{"formula": "B4 Mg1 O7", "sg": "Ama2", "case": "(1 0 0) surface", "xc": "r²SCAN+rVV10", "valence band maximum below the vacuum level [eV]": 8.17}
{"formula": "Co1 Ge2 Ni2", "sg": "Pbcm", "xc": "DFT (r2SCAN)", "cell volume per atom [Å³/atom]": 12.5}
{"formula": "Al1 Mn4 Mo1 Nb1 Sn1", "sg": "P4/mmm", "xc": "r²SCAN+rVV10", "largest site-resolved magnetic moment [μ_B]": 3.42, "μ_0M_s [T]": 1.03, "abs(P(EF)) [%]": 25, "energy of the lowest non-ferromagnetic order relative to the ferromagnetic state [meV per magnetic atom]": 44}
{"formula": "Bi1 O6 Sc3", "sg": "P2/c", "xc": "r²SCAN+rVV10", "E_f [eV/atom]": -3.19}
{"formula": "Co2 Cu1 Fe1 O5", "sg": "C2/m", "xc": "r²SCAN+U", "largest site-resolved magnetic moment [μ_B]": 3.91, "μ_0M_s [T]": 0.00, "energy of the lowest non-ferromagnetic order relative to the ferromagnetic state [meV per magnetic atom]": -84}
{"formula": "O5 Sc2 Sn1", "sg": "P2_1/c", "xc": "r²SCAN+rVV10", "calculated density [g/cm^3]": 5.16, "formation energy ΔEcp relative to the most competing phases [meV/atom]": 59, "energy of cohesion [eV/atom]": 6.39}
{"formula": "TiVO2", "sg": "P-6", "xc": "hybrid DFT (HSE06)", "calculated energy gap [eV]": 0.25}
{"formula": "Cr5 Si3", "sg": "P6_3/mcm", "case": "(10-11) surface", "xc": "DFT (PBEsol)", "surface energy σ [J/m2]": 2.73}
{"formula": "Cr1 Mn1 O2", "sg": "I-42d", "xc": "r²SCAN+U", "magnetic moment per atom [μB/atom]": 0.00}
{"formula": "Bi4 Cu2 Sn2 Sr1", "sg": "P2_1/m", "xc": "DFT (r2SCAN)", "cell volume per atom [Å³/atom]": 28.6}
{"formula": "Be12 Nb1", "sg": "Cmcm", "xc": "the RPA on formation and cohesion (on r²SCAN's orbitals)", "RPA cohesive energy [eV/atom]": 3.63, "formation energy from exact exchange plus RPA correlation (EXX+RPA) [eV/atom]": -0.15, "experiment": "Be12 Nb1 (I4/mmm): formation enthalpy = -29.8 kcal/mol (298 K)"}
{"formula": "Bi2 O6 Zn1 Zr1", "sg": "P2_1/c", "xc": "r²SCAN+rVV10", "E_f [eV/atom]": -2.07}
{"formula": "Zn3InSi", "sg": "Amm2", "case": "no spin", "xc": "DFT (r2SCAN)", "calculated density [g/cm^3]": 6.22, "energy of cohesion [eV/atom]": 2.23, "Fermi-level density of states [per eV per atom]": 0.309}
{"formula": "Mn1 Mo1 Ti2", "sg": "Fm-3m", "xc": "DFT (PBEsol)", "B0 [GPa]": 144}
{"formula": "As2 Mg1 Se6 Zr1", "sg": "R-3m", "xc": "r²SCAN+rVV10", "E_f [eV/atom]": -0.80}
{"formula": "Cs3 Ge1 Rb1 Si3", "sg": "P-43n", "xc": "DFT (r2SCAN)", "E_f [eV/atom]": -0.19}
{"formula": "Nb2MoZn6", "sg": "P63/mmc", "xc": "DFT (r2SCAN)", "calculated density [g/cm^3]": 8.66, "formation energy ΔEcp relative to the most competing phases [meV/atom]": 1, "energy of cohesion [eV/atom]": 3.22, "Fermi-level density of states [per eV per atom]": 0.34}
{"formula": "Bi1 Cl8 Sb1", "sg": "P2_1/c", "case": "(0 0 1) surface", "xc": "r²SCAN+rVV10", "surface energy σ [J/m2]": 0.09}
{"formula": "Ba1 Mg1 Te4 Zr1", "sg": "I-4", "xc": "r²SCAN+rVV10", "magnetic moment per atom [μB/atom]": 0.00}
{"formula": "Mn3Ni", "sg": "Pm-3m", "xc": "OFR2", "E_f [eV/atom]": -0.09}
{"formula": "As1 Te3", "sg": "Ia-3d", "case": "(1 1 0) surface", "xc": "r²SCAN+rVV10", "surface energy σ [J/m2]": 0.33}
{"formula": "As1 In2 Se6 V1", "sg": "P2_1/m", "xc": "r²SCAN+rVV10", "calculated density [g/cm^3]": 5.54, "formation energy ΔEcp relative to the most competing phases [meV/atom]": 31, "energy of cohesion [eV/atom]": 3.54, "Fermi-level density of states [per eV per atom]": 0.17}
{"formula": "Al1 Cu1 S1 Se1", "sg": "Pna2_1", "xc": "hybrid DFT (HSE06)", "cell volume per atom [Å³/atom]": 20.3}
{"formula": "C2 Mn2 Ti2 V1", "sg": "I4/mmm", "xc": "DFT (r2SCAN)", "modulus of rigidity [GPa]": 126, "modulus of elasticity [GPa]": 292}